DFT results

Calculations on the (110) face of TaMnFeSn [F-43m] (12.9-Å-thick slab) with MS1 yield a net spin moment of 1.12 Bohr magnetons per atom. Calculations on Al2VO5 [Cmcm] with vdW-DF-cx yield a net spin moment of 0.12 Bohr magnetons per atom.